Crystal	Symmetry	System	Functional	Computed smallest direct gap [eV]
InGaAl4Sb6	P3m1	(0001)-plane biaxial strain: -0.8%	r2SCAN+D3(BJ)	0.548
GaAl3P3As	Cm	+1% biaxial strain in the (001) plane	HSE06@PBE	2.380